Calculated properties

We ran SevenNet-0 (machine-learned potential) on Lu2OS2 in P21/c and found that its formation energy from the elements is -2.6 eV/atom.